Simulation summary

NaLi2Sn [Fm-3m] by r²SCAN → density 3.16 g/cm3, decomposition energy ΔE_d (compound minus competing phases) 26 meV/atom, E_coh 2.21 eV per atom, DOS at E_F 0.43 per eV per atom
rhombohedral ScGa3O6 (scandium gallium oxide) [R3, No. 146] by r²SCAN → density 5.71 g/cm3, decomposition energy ΔE_d (compound minus competing phases) 45 meV/atom, E_coh 5.41 eV per atom
triclinic TaFe2Ru9Ga2Al4 [P-1, No. 2] by r²SCAN → density 9.91 g/cm3, decomposition energy ΔE_d (compound minus competing phases) 13 meV/atom, E_coh 5.74 eV per atom, DOS at E_F 0.68 per eV per atom
orthorhombic KNaLiP7 (potassium sodium lithium phosphide) [Pbca, No. 61] by r²SCAN → density 1.97 g/cm3, decomposition energy ΔE_d (compound minus competing phases) 18 meV/atom, E_coh 3.16 eV per atom